single Ru adatom on bare rutile TiO2(110)
functional: transition-state theory on HSE06//r²SCAN+rVV10 with r²SCAN+rVV10's prefactor
remark: the same calculation in r2SCAN+rVV10 missed its lab check on barriers; the adatom is metastable, as it's lower once it enters or rearranges the surface; assumes that the spin changes freely along the path; depends on the slab's thickness; only a scale, as the barrier is under 3 kT
rate per path of hopping in the easiest direction (400 °C): 3.1e+11 s⁻¹

a single Ti adatom on bare ZrN(100)
functional: transition-state theory on rev-vdW-DF2 with r²SCAN+rVV10's prefactor
remark: the same calculation in r2SCAN+rVV10 missed its lab check on barriers; the program warned about an electronic state
rate per path of hopping in the easiest direction (25 °C): 0.0042 s⁻¹
rate per path of hopping in the easiest direction (100 °C): 4.1 s⁻¹
rate per path of hopping in the easiest direction (250 °C): 10000 s⁻¹
rate per path of hopping in the easiest direction (400 °C): 790000 s⁻¹

a single Zn adatom on Si(111), with one F on each top Si atom
functional: transition-state theory on PBEsol
remark: the same calculation in r2SCAN+rVV10 missed its lab check on barriers; an idealized termination; the prefactor is assumed, and may be tenfold off; only a scale, as the barrier is under 3 kT
rate per path of hopping in the easiest direction (25 °C): 4.2e+12 s⁻¹
rate per path of hopping in the easiest direction (100 °C): 5.7e+12 s⁻¹
rate per path of hopping in the easiest direction (250 °C): 8.7e+12 s⁻¹
rate per path of hopping in the easiest direction (400 °C): 1.2e+13 s⁻¹

a single In adatom on Pt(100)
functional: transition-state theory on r²SCAN+rVV10
remark: this method missed its lab check on barriers
rate per path of hopping in the easiest direction (25 °C): 10 s⁻¹
rate per path of hopping in the easiest direction (100 °C): 2200 s⁻¹
rate per path of hopping in the easiest direction (250 °C): 1e+06 s⁻¹
rate per path of hopping in the easiest direction (400 °C): 3.1e+07 s⁻¹

Bi adatom on Au(111)
functional: transition-state theory on RPBE with r²SCAN+rVV10's prefactor
remark: the same calculation in r2SCAN+rVV10 missed its lab check on barriers
rate per path of hopping in the easiest direction (25 °C): 4.9e+09 s⁻¹
rate per path of hopping in the easiest direction (100 °C): 1.6e+10 s⁻¹
rate per path of hopping in the easiest direction (250 °C): 6.1e+10 s⁻¹

Pt/Cu(111) (single adatom, 3% biaxial tensile strain)
functional: transition-state theory on r²SCAN+rVV10
remark: not checked against measurements; only a scale, as the barrier is under 3 kT
rate per path of hopping in the easiest direction (25 °C): 1.5e+11 s⁻¹
rate per path of hopping in the easiest direction (100 °C): 2.5e+11 s⁻¹
rate per path of hopping in the easiest direction (250 °C): 4.5e+11 s⁻¹
rate per path of hopping in the easiest direction (400 °C): 6.3e+11 s⁻¹

Pb adatom on Mo(110)
functional: transition-state theory on RPBE with r²SCAN+rVV10's prefactor
remark: the same calculation in r2SCAN+rVV10 missed its lab check on barriers
rate per path of hopping in the easiest direction (25 °C): 6.1e+07 s⁻¹
rate per path of hopping in the easiest direction (100 °C): 4.5e+08 s⁻¹
rate per path of hopping in the easiest direction (250 °C): 4.4e+09 s⁻¹
rate per path of hopping in the easiest direction (400 °C): 1.5e+10 s⁻¹

Nb adatom on Ti(0001)
functional: transition-state theory on r²SCAN+rVV10 with PBEsol's prefactor
remark: this method missed its lab check on barriers; functionals disagree on its spin; only a scale, as the barrier is under 3 kT
rate per path of hopping in the easiest direction (25 °C): 8e+11 s⁻¹
rate per path of hopping in the easiest direction (100 °C): 1e+12 s⁻¹
rate per path of hopping in the easiest direction (250 °C): 1.4e+12 s⁻¹
rate per path of hopping in the easiest direction (400 °C): 1.6e+12 s⁻¹

P adatom on Fe(100)
functional: transition-state theory on RPBE
remark: the same calculation in r2SCAN+rVV10 missed its lab check on barriers
rate per path of hopping in the easiest direction (25 °C): 1.4e-07 s⁻¹
rate per path of hopping in the easiest direction (100 °C): 0.0012 s⁻¹
rate per path of hopping in the easiest direction (250 °C): 38 s⁻¹
rate per path of hopping in the easiest direction (400 °C): 12000 s⁻¹

a single Ti adatom on bare MgO(100)
functional: transition-state theory on r²SCAN+rVV10
remark: this method missed its lab check on barriers
rate per path of hopping in the easiest direction (25 °C): 17 s⁻¹
rate per path of hopping in the easiest direction (100 °C): 2300 s⁻¹
rate per path of hopping in the easiest direction (250 °C): 590000 s⁻¹
rate per path of hopping in the easiest direction (400 °C): 1.3e+07 s⁻¹

Nb adatom on Mg(0001)
functional: transition-state theory on PBEsol with r²SCAN+rVV10's prefactor
remark: the same calculation in r2SCAN+rVV10 missed its lab check on barriers; only a scale, as the barrier is under 3 kT
rate per path of hopping in the easiest direction (25 °C): 4.7e+11 s⁻¹
rate per path of hopping in the easiest direction (100 °C): 5.8e+11 s⁻¹
rate per path of hopping in the easiest direction (250 °C): 7.5e+11 s⁻¹
rate per path of hopping in the easiest direction (400 °C): 8.6e+11 s⁻¹

lone Hf ad-atom directly on AlN(10-10), with no layer in between
functional: transition-state theory on HSE06//r²SCAN+rVV10 with r²SCAN+rVV10's prefactor
remark: the same calculation in r2SCAN+rVV10 missed its lab check on barriers; the adatom is metastable, as it's lower once it enters or rearranges the surface
rate per path of hopping in the easiest direction (25 °C): 0.00013 s⁻¹
rate per path of hopping in the easiest direction (100 °C): 0.30 s⁻¹
rate per path of hopping in the easiest direction (250 °C): 2000 s⁻¹
rate per path of hopping in the easiest direction (400 °C): 270000 s⁻¹

lone As ad-atom directly on GaAs(110), with no layer in between
functional: transition-state theory on PBEsol with r²SCAN+rVV10's prefactor
remark: the same calculation in r2SCAN+rVV10 missed its lab check on barriers; a lower route may have been missed
rate per path of hopping in the easiest direction (25 °C): 0.18 s⁻¹
rate per path of hopping in the easiest direction (100 °C): 91 s⁻¹
rate per path of hopping in the easiest direction (250 °C): 110000 s⁻¹
rate per path of hopping in the easiest direction (400 °C): 5.7e+06 s⁻¹

individual gold atom adsorbed on the (111) surface of silver under an equibiaxial compressive strain of 3%
functional: transition-state theory on RPBE with r²SCAN+rVV10's prefactor
remark: not checked against measurements; only a scale, as the barrier is under 3 kT
rate per path of hopping in the easiest direction (25 °C): 1.2e+11 s⁻¹
rate per path of hopping in the easiest direction (100 °C): 1.8e+11 s⁻¹
rate per path of hopping in the easiest direction (250 °C): 3.1e+11 s⁻¹
rate per path of hopping in the easiest direction (400 °C): 4.1e+11 s⁻¹

Pb adatom on Hf(0001)
functional: transition-state theory on RPBE with PBEsol's prefactor
remark: the same calculation in r2SCAN+rVV10 missed its lab check on barriers; the slab's magnetism may be an artefact
rate per path of hopping in the easiest direction (25 °C): 9.9e+09 s⁻¹
rate per path of hopping in the easiest direction (100 °C): 2.6e+10 s⁻¹

a single Zn adatom on Nb(110)
functional: transition-state theory on r²SCAN+rVV10
remark: this method missed its lab check on barriers; only a scale, as the barrier is under 3 kT
rate per path of hopping in the easiest direction (400 °C): 1.2e+11 s⁻¹